Calculated properties

With PBEsol, we obtain for the band of the symmetric Mo-O stretch of O bonded to Mo (one mode per cell) at the reacting site after the step Ge-H* + MoO2Cl2 → Ge-MoO2Cl* + HCl on H–Ge(111) (one Ge–H bond per surface Ge) (lateral cell size 1.2 nm²) (remark: not checked against measurements; the product may have lower forms) an IR intensity per cell with the field normal to the surface of 21 km/mol. Calculations on Ge replacing Ga near the interface of an amorphous Al2O3 layer on amorphous InGa3Zn2O8 (0.6 Å into the amorphous InGa3Zn2O8 from interface 1, at a site bonded to 4 O, Fermi level at the VBM of amorphous InGa3Zn2O8, against Ge and α-Ga) with r²SCAN (remark: one site in one model; not checked against measurements) yield a defect formation energy in charge state +1 of -0.94 eV. Calculations on C on O's site next to Ti on Zr's site in monoclinic ZrO2 [P21/c] (charge +1, spin 1/2, on the O site with 3 Zr at a mean 2.09 Å, about C1 symmetry, nucleus: O with 1 C at 1.37 Å, 1 Ti at 2.06 Å and 2 Zr at 2.38 to 2.61 Å, 1.37 Å from the atom with the most spin) with r2SCAN on HSE06 geometries (remark: this charge is never the stable one; in a test radical the isotropic part was over 25% off the all-electron value) yield a ¹⁷O hyperfine coupling (Axx + Ayy + Azz)/3 of -25.3 MHz and an anisotropic ¹⁷O hyperfine coupling constant b (A∥ = a + 2b) of -18.0 MHz. Calculations on the reaction PH3* → PH2* + H* on Mo/Si-terminated tetragonal MoSi2(110) with rev-vdW-DF2 (remark: this method missed its lab check) yield a barrier height from the adsorbed reactant to the transition state of 0.80 eV and a transition-state energy relative to the gas-phase reactant of -0.76 eV. Calculations on an ordered monolayer of the thiol C18H38S (R-SH → RS* + ½ H2, R = octadecyl) on clean θ-TaN(0001) slab terminated in Ta (4.48 molecules per square nanometre, with 1 in the computational cell) with rev-vdW-DF2 (remark: this kind of calculation missed its lab check; such changes were mostly too negative) yield a Φ_coated − Φ_uncoated of -1.96 eV. With r²SCAN, we obtain for an O atom (bonded to 2 In and 1 Ga; to 3 In and 1 Ga without the defect; 3.07 Å from the defect) at an O vacancy with one H 3.7 Å away (charge -1; as H on metal; the missing O was bonded to 2 In and 1 Ga; the metals nearest to the vacant site are In at 2.0 Å, In at 2.0 Å, In at 3.4 Å, In at 3.4 Å and In at 3.5 Å) in amorphous In-Ga-O with In:Ga = 3:1 (remark: such values missed their lab check; a learned potential made the glass; metals trap two of the electrons, and in HSE06 such forms are almost never as stable as charge +1) an electric quadrupole coupling constant C_Q of the O-17 nucleus of 4.12 MHz and an electric field gradient asymmetry parameter of 0.47. Calculations on Ca on Al's site in AlSb [F-43m] (in the growth that favours it most, with chemical potentials relative to the elements of -2.25 eV for Ca and -0.48 eV for Al) with r2SCAN+rVV10 with HSE06 band edges (remark: not checked against measurements) yield a formation energy at the VBM for charge state 0 of 2.31 eV, a formation energy at the VBM for charge state -1 of 2.69 eV and a formation energy (EF = Eg/2) of 1.82 eV. Calculations on the band of the rock of CH3 bonded to N (mixed with the bend of OH bonded to two Al; the 2nd highest in wavenumber of 3 such; 2 modes per cell) at the reacting site before the step O-H* + O-SiMe2(NMe2)* → (O)2SiMe2* + HNMe2 (earlier: SiMe2(NMe2)2 binds at O-H and loses NMe2 as HNMe2) on hydroxylated α-Al2O3(0001) surface with 15.3 bridging OH groups per nm² (lateral cell size 1.4 nm²) with r2SCAN+rVV10 (remark: such values missed their lab check in r2SCAN+rVV10) yield a harmonic wavenumber of the lowest mode in the band of 1156 1/cm and a position of the band's highest-lying mode in the harmonic approximation of 1179 1/cm. Calculations on gaseous SnCl(NH2)3 (name: triamidochlorotin) with binary-encounter-Bethe (BEB) theory on G0W0 levels//ωB97X-D3(BJ) (remark: not checked against measurements) yield an energy of the electron-impact ionisation cross-section maximum of 72 eV. Calculations on the reaction O-H* + Ta(NtBu)(NEt2)3 → O-Ta(NtBu)(NEt2)2* + HNEt2 (first ligand exchange) on hydroxylated m-HfO2(001) (7.6 bridging OH nm⁻²) (1.06 nm² slab cell) with r2SCAN+rVV10 (remark: crowded by its periodic images) yield a Bader charge on the reacting H atom in the transition state of 0.59 e, a Bader charge on the reacting Ta atom in the transition state of 2.54 e and a Bader charge on the reacting N atom in the transition state of -1.22 e. With r2SCAN-D4//ωB97X-D3(BJ), we obtain for PtF(acac) + e⁻ → PtF⁻ + acac (gas-phase DEA) (acac: acetylacetonato) (remark: not checked against measurements) a reaction threshold energy from thermochemistry at 0 K of 1.65 eV. With DD-r2SCAN, we obtain for Si-site Mg in 3C-carborundum (M_tot = 3 μ_B at q = +1, M_tot = 2 μ_B at q = 0) (remark: such values missed their lab check) a vertical photoluminescence energy for electron capture at charge +1 of 1.62 eV, a vertical photoionisation energy for electron release from charge state 0 of 2.33 eV, a vertical emission energy for radiative capture of a hole by the defect in charge state 0 of 0.27 eV and a vertical hole photoionization energy of the defect in charge state +1 of 0.98 eV. With HSE06-D3(BJ)//r2SCAN+rVV10, we obtain for the reaction La* + en(g) → La(en)* (en = ethylenediamine) at a top La atom (originally bonded to 8 Cl) on LaCl3 (10-10) (lateral cell area of 1.96 nm²) (remark: not checked against measurements) a reaction energy of ligand uptake of -1.97 eV. With ωB97M-V/SMD//B3LYP-D4, we obtain for H3PO4-assisted hydrolysis of the Si–N bond in the silicon nitride cluster model SiF3-NHSiF3 in aqueous solution (3 added explicit waters, c(etchant) = 1 mol/L, along the associative path) (remark: this method missed its lab check; the change with temperature is unreliable; ωB97M-V's Si-N barriers are far below those from measured etch rates) an overall free-energy barrier ΔG‡ (80 °C, largest climb from the reactants or any earlier minimum) of 44.9 kJ mol⁻¹, a log10 of the Eyring rate constant per bond (s⁻¹) at 80 °C and 1 M etchant of 6.2, an overall free-energy barrier ΔG‡ (160 °C, largest climb from the reactants or any earlier minimum) of 60.2 kJ mol⁻¹ and a log10 of the Eyring rate constant per bond (s⁻¹) at 160 °C and 1 M etchant of 5.7. Calculations on an O atom (bonded to 1 In and 3 Zn; to 1 In and 2 Zn without the defect; 3.88 Å from the defect) at an O vacancy (charge +2; the missing O was bonded to 1 In and 2 Zn; nearest metals Zn at 2.0 Å, Zn at 2.4 Å, In at 2.7 Å, Ga at 3.1 Å and Ga at 3.5 Å) in amorphous In-Ga-Zn oxide (In:Ga:Zn = 1:1:2) with r²SCAN (remark: such values missed their lab check; a learned potential made the glass) yield an electric quadrupole coupling constant C_Q of the O-17 nucleus of -3.83 MHz and an electric field gradient asymmetry parameter of 0.88. With rev-vdW-DF2//r2SCAN+rVV10, we obtain for the removal of one surface atom as CuCl(g) on initially bare Cu2O(111), after replacing 2.4 O per nm² by 2 Cl each (1.24 nm² cell) (remark: not checked against measurements; a rebuilt layer, which a real surface needn't reach; an upper bound; its electronic state is in doubt) an E_rem, lowest value among the sites found, any ligands sourced from the surface of 2.56 eV. With PBEsol, we obtain for zirconium mononitride [Fm-3m] (under (001)[100] shear, all other stress components relaxed) a Cauchy shear stress at 21% shear strain of 27.1 GPa, a Cauchy shear stress at 24.5% shear strain of 30.4 GPa, a Cauchy shear stress at 28% shear strain of 32.6 GPa, a Cauchy shear stress at 31.5% shear strain of 33.4 GPa and a Cauchy shear stress at 35% shear strain of 32.3 GPa. Calculations on the gas-phase dissociative electron attachment e⁻ + NbO(OH)(OiPr)2 → NbO(OH)(OiPr) + OiPr⁻ with PBE0-D3(BJ)//ωB97X-D3(BJ) (remark: not checked against measurements) yield a reaction threshold energy from thermochemistry at 0 K of 2.97 eV. With HSE06-D3(BJ)//r2SCAN+rVV10, we obtain for the reaction Ga-O-H* + TiCl4 → Ga-O-TiCl3* + HCl (next cycle's ligand exchange; following O-H* + GaMe3 → O-GaMe2* + CH4 and then O-GaMe2* + H2O → O-GaMe(OH)* + CH4 and then O-GaMe(OH)* + H2O → O-Ga(OH)2* + CH4; the grafted Ga is bonded to one O and one OH of the surface) on α-cristobalite SiO2(101) with a single-silanol density of 4.9 nm⁻² (periodic cell with a 1.63 nm² cross section) (remark: the starting surface has a lower form) a slab LUMO energy relative to vacuum after the reaction step (any gaseous product removed) of -3.79 eV. Calculations on the etch step *YF + HF(g) → *YF-F + H (on 1 O) (HF splitting its H-F bond; once the site has reacted with 1 HF) on adsorbate-free bixbyite Y2O3(111) (periodic slab with a lateral area of 1.94 nm²) with r2SCAN+rVV10 yield a computed initial thin-slab band gap including surface states of 3.51 eV and a computed bandgap of the thin slab with surface states in the adsorbed-product configuration of 3.53 eV. Calculations on the aqueous oxidation of the Si-H bond of Si(GeH3)3-H (a cluster model of SiGe) by ClO⁻ (3 further explicit waters, etchant at 1 mol/L, multistep oxidation) with ωB97M-V/SMD//B3LYP-D4 (remark: this method missed its lab check) yield an E_elec(RC) rel. to isolated reactants of -29.0 kJ mol⁻¹, an electronic energy ΔE of the first TS (formation of the silicon-oxygen bond) with the isolated reactants as zero of -20.0 kJ mol⁻¹, an electronic energy of INT (adduct) relative to infinitely separated reactants of -21.5 kJ mol⁻¹, an electronic energy of the second transition state relative to the separated reactants (H-O forms, Si-H breaks and O-Cl breaks) of 41.3 kJ/mol and an electronic energy of the post-reaction complex with respect to the separated reactants of -439.8 kJ mol⁻¹. Calculations on reacted HfCp(NMe2)3 (split into C6H18HfN3 (on Si and Ti) and C5H5 (on Ti)) on clean C54 TiSi2(001) surface (surface coverage 0.64 nm⁻²) with r2SCAN on r2SCAN+rVV10 geometries (remark: the thin slab distorts; the surface is metastable, as it has a lower form; other products may be lower) yield a work function of the adsorbate-covered surface of 3.22 eV. Calculations on an In atom (with a share of the trapped electrons; neighbours O at 2.13, 2.18, 2.22, 2.25 and 2.62 Å; nearest metal Zn at 2.74 Å; 1.96 Å from the defect) at an O vacancy (charge 0; the missing O was bonded to 3 In and 1 Zn; nearest metals Zn at 1.6 Å, In at 2.0 Å, In at 2.0 Å, In at 2.9 Å and In at 3.1 Å) in amorphous In-Zn oxide (In:Zn = 1:1) with HSE06 ΔSCF on r2SCAN geometries (remark: not checked against measurements; a learned potential made the glass) yield a ΔBE(In 3d) relative to the In mean in the defect-free film of -0.16 eV. With r²SCAN, we obtain for interfacial diffusion of H at the Cu(111)/β-Si3N4(0001) coincidence interface (periodic interface cell with 9:1 surface cells, 0° between the lattices, Si3N4 strain -0.3% × -0.3%) (remark: this method missed its lab check; an idealized interface) an energy of the segregated solute minus that at its most stable site in bulk Cu of -0.46 eV.